At the LDA level, HfZrS₂Se₂ (#156) (remark: doubtful: it includes the strain energy of another functional's geometry) shows an energy relative to the ordered Cm structure of 0.032 meV per atom.
At the HSE06 level, Na₂CdSiSeS₃ (#36) shows an energy relative to the ordered Cm structure of -1.227 meV per atom.
At the HSE06 level, BeZnSe2 (Cm) shows an energy relative to the ordered Cm structure of 26.63 meV per atom.
According to AM05, Li₂HgGeS₃Se (#1) (P1 ordering, 67% unlike pairs) (remark: doubtful: it includes the strain energy of another functional's geometry) has an energy relative to the ordered Cm structure of 1.681 meV per atom.